Calculated properties

We ran r2SCAN-D4/SMD//B3LYP-D4 on the aqueous reaction of OH⁻ with [B(OH)3-OSiH3]⁻ (a cluster representing borosilicate glass) that breaks the B–O bond (dissociative mechanism, 3 additional explicit waters, etchant concentration 1 mol/L) (remark: this method missed its lab check; the change with temperature is unreliable; continuum solvation is poor at so high a charge) and found that its log10 k (Eyring, per bond, k in s⁻¹, 80 °C, 1 M etchant) is 4.5. We ran r2SCAN+rVV10 on a polar tetragonal (P4mm) PbTiO3(001) slab between the (001) faces of two short-circuited platinum electrodes (25 cation planes thick, ending in PbO, fcc Pt strained to fit the film, abrupt single-domain model, planes counted from the interface that the polarization points away from) (remark: not checked against measurements) and found that its N(E_F) in cation plane 1 is 0.13 per eV per cation, its N(E_F) in cation plane 2 is 0.033 per eV per cation, its N(E_F) in cation plane 3 is 0.0047 per eV per cation, its N(E_F) in cation plane 4 is 0.0012 per eV per cation, its N(E_F) in cation plane 5 is 0.00014 per eV per cation and its N(E_F) in cation plane 6 is 4.3e-05 per eV per cation. When interstitial N diffusion in IrSi (Pnma, #62) is calculated with r2SCAN+rVV10 on rescaled r2SCAN geometries (remark: not checked against measurements; reaching this path from the most stable site may cost more), the migration energy E_m along [010] excluding zero-point energy is 1.23 eV and the E_m along [010] (incl. r2SCAN ZPE) is 1.19 eV. When Na_Ta in a-Ta4N5 (site-averaged) is calculated with RPBE on r2SCAN geometries (remark: not checked against measurements; a learned potential made the glass; only 1 site gave a value; sites were chosen for an easy hop of the host's atom), the impurity–vacancy binding energy with a neighboring V_Ta (positive values mean attraction) is -0.64 eV, the barrier to jump into a neighbouring Ta vacancy is 0.87 eV and the ΔE_a vs Ta self-diffusion, vacancy hop (barrier difference − binding) is 0.23 eV. When H on O's site in a stack of amorphous HfO2 between W(110) electrodes with 6.2 more O per nm² (1.3 Å from the terminating plane of the electrode at interface 1, local bonding 1 Hf + 2 W, density per area 8.8×10¹³ cm⁻²) is calculated with r2SCAN (remark: one site in one model; not checked against measurements), the formation energy with the electron reservoir at the electrode Fermi level and H2 and O2 molecules as the atomic reservoirs is 3.82 eV. When In replacing Hf adjacent to N replacing O (InHf–NO) in monoclinic HfO2 (P2_1/c, #14) (charge state +3, 3-fold coordinated O site, C1 symmetry) is calculated with r2SCAN, the ⟨d(N–O)⟩ over 2 O neighbors of the defect N is 1.367 Å and the total spin moment m_spin is 1 μ_B. When the etch step *Mo + *I → MoI(g) (the Mo is an adatom, and takes I from the terrace) on Mo(110) with a terrace I coverage of 0.9 nm⁻² (lateral cell area of 1.12 nm²) is calculated with rev-vdW-DF2//r2SCAN+rVV10 (remark: not checked against measurements; the open-shell product is less sure), the effective activation energy E_a,eff (largest uphill climb from any state to a later one, desorption included) is 6.47 eV. When Cl atom transfer from adsorbed Ti(CH3)Cl3 to the Si-terminated C54-TiSi2(111) surface, leaving Ti(CH3)Cl2* is calculated with harmonic transition-state theory on optB88-vdW//rev-vdW-DF2 (remark: the same calculation in rev-vdW-DF2 missed its lab check on barriers), the log10 k_fwd (s⁻¹) at 200 °C is 4.5, the log10 k_fwd (s⁻¹) at 300 °C is 6.0, the log10 k_fwd (s⁻¹) at 400 °C is 7.0 and the log10 of the reactive sticking coefficient at 300 °C is -2.6. We ran r2SCAN on an In atom (neighbours O at 2.10, 2.12, 2.14, 2.15 and 2.20 Å; nearest metal Zn at 3.04 Å) in amorphous In-Ga-Zn-O (In:Ga:Zn = 2:1:3) (quenched sample no. 2, free of defects) (remark: not checked against measurements; a learned potential made the glass) and found that its initial-state ΔBE(In 1s) vs. the In mean in the defect-free film is 0.32 eV. We ran LDA on O-deficient Ca-doped monoclinic HfO2 (P21/c), 3.12% of cations replaced by Ca, 1.56% of O sites vacant to balance the dopant and 1.56% more vacant and uncompensated (cell and ions relaxed to zero stress, single Hf31CaO62 SQS cell) (remark: not checked against measurements) and found that its calculated band gap E_g (counting any defect levels) is 1.69 eV. We ran r2SCAN on C_As at the As core of the 90° Shockley partial dislocation in GaAs (F-43m, #216) (Burgers vector 1/6⟨112⟩, line along ⟨110⟩, glide plane (111), core structure: glide set, with the double-period reconstruction, one defect per 16.0 Å of line) (remark: this method missed its lab check in Si; includes the potential of a charged line, which depends on the cell) and found that its E_b to the dislocation (q = -1, E_b > 0 attractive) is 0.84 eV. When the gas-phase dissociative ionization e⁻ + HfMeF3 → HfMeF2 + F⁺ + 2 e⁻ is calculated with CCSD(T)//ωB97X-D3(BJ) (remark: not checked against measurements), the thermochemical threshold at 0 K is 24.47 eV. We ran TASK on r2SCAN geometries on gallium-doped SiGe (F-43m) with a dopant concentration of 3.7×10²⁰ atoms/cm³ (1.56% of the silicon replaced) (ordered alloy, neutral dopants in a periodic supercell, undoped r2SCAN lattice parameters, without SOC) (remark: the same calculation in HSE06 missed its lab check) and found that its calculated bandgap shift of the undoped host with the same number of holes and a uniform compensating background is 0.009 eV, its hole optical mass in the jellium-doped pure host at equal carrier density is 0.273 m_e and its bare plasma frequency ω_p of the pristine host at equal hole density in a uniform neutralising background is 1.36 eV. When Os replacing Si (OsSi) in α-quartz SiO2 (P3_221, #154) (N↑ − N↓ equivalent to 3 μB at q = -1 and 2 μB at q = -2, higher-lying local minimum at q = -2) is calculated with r2SCAN (remark: this method missed its lab check), the (-1/-2) double acceptor level above the valence band is 6.50 eV and the (-1/-2) double acceptor level below the conduction band is 0.11 eV. We ran HSE06 on B on C's site next to N on C's site in 4H-SiC (P63mc) (4H polytype, charge +1, spin 1/2, on the hexagonal site of C and the quasi-cubic site of C, about C1 symmetry, nucleus: C with 4 Si at 1.88 to 1.93 Å, 3.06 Å from the atom with the most spin) and found that its smallest-magnitude principal component of the carbon-13 HFC tensor is 5.52 MHz, its ¹³C hyperfine principal value A_2 (intermediate in magnitude) is 5.71 MHz, its principal ¹³C hyperfine coupling constant of largest magnitude is 37.9 MHz and its core contribution to A_iso(¹³C) is -12.1 MHz. When a Ga atom (bonded to 4 O; 3.43 Å from the defect) at an O vacancy (charge 0; the missing O was bonded to 2 In and 1 Zn; nearest metals In at 2.0 Å, Zn at 2.1 Å, In at 2.6 Å, In at 2.7 Å and Ga at 3.4 Å) in amorphous In-Ga-Zn-O (In:Ga:Zn = 3:1:1) is calculated with r2SCAN (remark: not checked against measurements; a learned potential made the glass; it may ionize in a larger cell; with the core hole its sign may differ), the initial-state ΔBE(Ga 1s) vs. the Ga mean in the defect-free film is 0.12 eV and the change in the atom's initial-state Ga 1s binding energy on introducing the defect is 0.02 eV. We ran r2SCAN ΔSCF on a vacancy of O next to a vacancy of O in rutile GeO2 (P42/mnm) (charge +2, atom: Ge with 4 O at 1.86 to 1.90 Å, 1.9 Å from the defect) (remark: such values missed their lab check) and found that its Ge 2p core-level shift relative to the perfect crystal is 0.37 eV, its initial-state Ge 2p binding-energy shift with respect to the pristine crystal is 0.95 eV and its core-hole screening component of the germanium 2p XPS chemical shift vs. the defect-free crystal is -0.58 eV. When the surface reaction Al(acac)(CH3)(ads) → Al(CH3)(ads) + acac(ads) on IrAl(110) with Al/Ir termination (acac: acetylacetonate) is calculated with optB88-vdW//rev-vdW-DF2 (remark: the same calculation in rev-vdW-DF2 missed its lab check; the saddle has no imaginary mode on a rigid slab; the surface itself rearranges; DFT didn't follow the whole path), the E_TS − E_IS, with the adsorbed reactant as initial state is 1.22 eV. When interstitial hydrogen close to the interface of a HfO2/SiO2 bilayer on (001)-oriented Si0.75Ge0.25 biaxially strained to the Si lattice constant (0.4 Å inside Si0.75Ge0.25 from interface 4, where its bottom (001) surface meets SiO2, bonds to 2 Si in charge state +1 and to 1 Si in charge state -1) is calculated with TASK (remark: one site in one model; one charge is only metastable; its depth differs with its charge; the same calculation in HSE06 missed its lab check), the (+1/-1) charge transition level above the VBM of Si0.75Ge0.25 is -0.31 eV and the (0/-1) charge transition level above the VBM of Si0.75Ge0.25 is -1.26 eV. When WHCl2⁻(g) → WCl2(g) + H⁻(g) is calculated with ωB97M-V//ωB97X-D3(BJ) (remark: not checked against measurements; a ground state's spin is unsure), the reaction energy for dissociation at 0 K is 4.03 eV. When self-trapped holes (a peroxide at charge +2) in amorphous In-Zn oxide (In:Zn = 1:2) (on atoms within a few Å of an O site at the top of the valence band, originally bonded to Zn at 1.87 Å, Zn at 1.90 Å, Zn at 1.92 Å, Fermi level at the conduction band minimum, against the perfect film) is calculated with HISS (remark: a learned potential made the glass; not checked against measurements, and a related check on crystals missed; a single hole may be bound too weakly; one site in one model), the ΔE_f (charge +1) is 2.14 eV. We ran transition-state theory on r2SCAN+rVV10 on the reaction N-H* + RuCp2 → N-Ru(C5H5)* + CpH (RuCp2 = bis(cyclopentadienyl)ruthenium) at a full inhibitor layer of butanal (bound by butanal → C4H8O*; 0.9 per nm²) on amorphous Si3N4 with 4.3 NH2 and 4.3 NH per nm² (1.16 nm² cell, gas at 10 Pa) (remark: not checked against measurements; its edge-sharing tetrahedra may be unusually reactive; one patch of a glass that a learned potential made; the slab has a lower form; with estimated vibrations) and found that its log10 of the desorption rate constant of the gaseous product in s⁻¹ at 250 °C is 7.7 and its log10 of the reaction probability at 250 °C is -20.4. When an F atom (bonded to Si of the surface) of reacted CF2 (split into CF (on Ni and Si) and F (on Si)) on NiSi(010) (clean surface, Pnma indexing, b = shortest axis) (surface coverage 0.89 nm⁻²) is calculated with r2SCAN ΔSCF on r2SCAN+rVV10 geometries (remark: not checked against measurements; the thin slab distorts; the surface is metastable, as it has a lower form; other products may be lower), the chemical shift of the fluorine 1s binding energy relative to fluorine bonded to carbon in CF2 vapour, corrected by adding the work function of the adsorbate-free surface is -5.81 eV, the F 1s initial-state shift vs. C-bound F in CF2(g), adsorbate-free surface work function added is -2.41 eV and the core-hole screening part of the F 1s CLS relative to F bonded to C in an isolated CF2 molecule, with the pre-adsorption surface work function added to the binding energy is -3.40 eV. When antiparallel bilayer SnS2 with AbC AcB stacking (stacking sequence read from the bottom up, capital letters denote anions) is calculated with r2SCAN+rVV10 (remark: not checked against measurements), the potential step (top vacuum minus bottom vacuum) is 7.2 mV, the ΔV (electrostatic potential averaged over atomic sites, top layer − bottom layer) is 7.1 mV and the interlayer electron transfer (bottom to top) is -0.22 ×10¹² cm⁻².